First-principles data

When LiSn₂Te₃ [Immm] is calculated with r2SCAN+rVV10, the net spin moment is 0.00 μ_B/atom.
We ran r2SCAN+rVV10 on rhombohedral germanium selenide and found that its net spin moment is 0.00 μ_B/atom.
When AgZnF₄ [P4₂/m] is calculated with r2SCAN (remark: the magnetic order is undecided), the net spin moment is 0.17 μ_B/atom.
When ScAlW3O12 [P213] is calculated with r2SCAN, the net spin moment is 0.00 μ_B/atom.
When Y2HfTa2Ge4 [P21/c] is calculated with r2SCAN, the net spin moment is 0.00 μ_B/atom.
We ran r2SCAN+rVV10 on CsLiTiAs₂ [I-4m2] and found that its net spin moment is 0.00 μ_B/atom.
We ran HSE06 on Sc₂Ti₂O₇ [C2/m] and found that its net spin moment is 0.00 μ_B/atom.
We ran r2SCAN on Tl₂Hf₇N₆ [P-3m1] and found that its net spin moment is 0.00 μ_B/atom.
We ran r2SCAN+rVV10 on Y₂CICl [P321] and found that its net spin moment is 0.00 μ_B/atom.
When Pr₅Si₄ [P6/mmm] is calculated with r2SCAN (remark: 4f moments left out), the net spin moment is 0.12 μ_B/atom.
We ran r2SCAN on pyrite-type nickel diselenide and found that its net spin moment is 0.00 μ_B/atom.
When HfGeSe [P4/nmm] is calculated with r2SCAN+rVV10, the net spin moment is 0.00 μ_B/atom.